{"formula": "TcSO6F", "sg": "P21/c", "xc": "r2SCAN+rVV10 with independent particles and HSE06's gap, at 589 nm", "birefringence Δn at 589 nm for a photon energy below the direct gap": 0.328, "refractive index n at 589 nm (below the direct band gap)": 1.99}